Calculated properties

ωB97M-V/SMD//B3LYP-D4 gives the intermediate in the aqueous oxidation of the Si-Si bond of SiH(OH)-Si on an edge of a ten-atom cage cut from silicon and capped with H, as on a (100) face (a cluster model of silicon) by H2SO5 (3 further explicit waters, etchant at 1 mol/L, its parts already together, multistep oxidation; at this point: adduct) a Si-Si Wiberg bond order (bond to the leaving group) of 0.87, an intrinsic atomic orbital charge on the central Si of 0.88 e and an intrinsic atomic orbital charge on the leaving Si of -0.03 e. ωB97M-V/SMD//B3LYP-D4 predicts that the first intermediate (INT1) of the OH⁻-induced Si-Si bond cleavage in Si(SiH₃)(OH)₂-SiH₃ (silicon cluster model) in water (4 further explicit waters, etchant at 1 mol/L, associative path; at this point: adduct) has a Si-Si Wiberg bond order (bond to the leaving group) of 0.89, an intrinsic atomic orbital charge on the central Si of 1.12 e and an intrinsic atomic orbital charge on the leaving Si of 0.27 e. ωB97M-V/SMD//B3LYP-D4 predicts that the intermediate in the aqueous oxidation of the Si-Si bond of SiH-Si under the dimer of a nine-atom cage cut from Si(100) and capped with H (a cluster model of silicon) by peracetic acid (3 further explicit waters, etchant at 1 mol/L, multistep oxidation; at this point: with the bond whole) has a Si-Si Wiberg bond order (bond to the leaving group) of 0.92, an intrinsic atomic orbital charge on the central Si of 0.01 e and an intrinsic atomic orbital charge on the leaving Si of 0.48 e. ωB97M-V/SMD//B3LYP-D4 predicts that the intermediate in the aqueous cleavage of the Si-Si bond of Si(OH)3-SiH2CH3 (a cluster model of carbon-doped silicon) by HF2⁻ (3 further explicit waters, etchant at 1 mol/L, associative path; at this point: adduct) has a Si-Si Wiberg bond order (bond to the leaving group) of 0.88, an intrinsic atomic orbital charge on the central Si of 1.52 e, an intrinsic atomic orbital charge on the leaving Si of 0.53 e and a Si-F Wiberg bond order (new bond) of 0.42.